Calculations on NaSe$_2$Y in R$\bar{3}$m, No. 166 with an independent-particle absorption spectrum (r2SCAN+rVV10, shifted to HSE06's gap) yield a high-frequency dielectric constant ε$_∞$ in the independent-particle approximation of 5.47, an Abbe number of 12.1, a difference in optical absorption threshold between polarizations of 0.00 eV and a computed blueshift of the optical absorption onset from the electronic band gap of 1.05 eV.

Calculations on O$_6$RbSbSr$_3$ in R$\bar{3}$c, No. 167 with r2SCAN yield a crystallographic density D$_x$ of 5.38 g/cm^3 and a cohesive energy of 4.78 eV per atom.

With derived from G0W0 from r2SCAN, we obtain for AuKSe$_2$ in P4/mbm, No. 127 a computed abs(E$_g$(G0W0) − 1.7 eV) of 0.11 eV.

With r2SCAN, we obtain for YCd2Sn in P4/mmm a formation energy from the elements of -0.46 eV per atom.

With PBE, from the Fermi surface, we obtain for NbNi$_2$Si$_2$ in I4/mmm, No. 139 an average unscreened plasma frequency of 3.55 eV.

With the Wannier-Mott model (on r2SCAN's masses and permittivity), we obtain for CdLi$_4$Sb$_2$ in Pmn2$_1$, No. 31 an exciton radius in the hydrogenic Wannier-Mott model of 42.1 Å and an E$_b$ (Wannier-Mott) of 0.016 eV.

With HSE06, we obtain for AsF$_6$Li in Fm$\bar{3}$m, No. 225 a computed bandgap of 8.06 eV.

Calculations on MoRh$_2$Tc in P$\bar{6}$m2, No. 187 with r2SCAN yield a crystallographic density D$_x$ of 11.69 g/cm^3, a cohesive energy of 5.80 eV per atom and an electronic DOS g(E$_F$) of 0.878 per eV per atom.